Computed values

r2SCAN+rVV10 gives Na2PbHfCl8 (P2/m) a d_NN(Hf–Cl) of 2.45 Å, a d_NN(Na–Cl) of 2.67 Å and a d_NN(Pb–Cl) of 2.75 Å.

r2SCAN meta-GGA predicts that PdGeIrO6 (P-31c) has a plasma frequency of 1.56 eV, an rms band velocity at the Fermi level of 1.82 ×10⁵ m/s, a ρ_0λ product of 40.5 ×10⁻¹⁶ Ω m², a ħω_p,min of 1.46 eV, a largest principal value of ω_p of 1.75 eV and a figure of merit ρλ along the optimal transport axis of 33.4 ×10⁻¹⁶ Ω m².

r2SCAN meta-GGA predicts that Au₂Ag₂Pd₅ (P-1) has an elastic stiffness C24 of 14.9 GPa, an elastic stiffness C25 of 8.7 GPa, an elastic stiffness C26 of -3.7 GPa, an elastic stiffness C34 of -6.3 GPa, an elastic stiffness C35 of -17.0 GPa and an elastic stiffness C36 of -17.3 GPa.

r2SCAN meta-GGA predicts that Zn₂PtPd₈ (C2/m) has a mean atoms-in-molecules (AIM) basin volume for Pd of 15.3 Å³, a mean atoms-in-molecules (AIM) basin volume for Pt of 17.4 Å³ and a mean atoms-in-molecules (AIM) basin volume for Zn of 10.8 Å³.